DFT results

| Formula | Symmetry | System | Theory | Remark | Energy per atom referenced to the P21 structure [meV per atom] |
|---|---|---|---|---|---|
| M'-yttrium orthotantalate | P2/c, #13 | - | PBEsol | - | -61.71 |
| AsOF | P2₁, #4 | relaxed from P1 | vdW-DF3-opt2 | - | 0.00 |
| AsS₂ | P6₃/mmc, #194 | - | LDA | doubtful: it includes the strain energy of another functional's geometry | 314.5 |